First-principles data

r2SCAN on HSE06 geometries predicts that a Hf_Al center in corundum (aluminum(III) oxide) (charge 0, spin 1/2, about C3 symmetry, nucleus: Al with 6 O at 1.85 to 1.99 Å, 5.02 Å from the atom with the most spin, mean of 3 alike) has a quadrupole coupling eQVzz/h of ²⁷Al of 2.36 MHz and a net spin on the atom (in its Voronoi cell) of 0.002 electrons.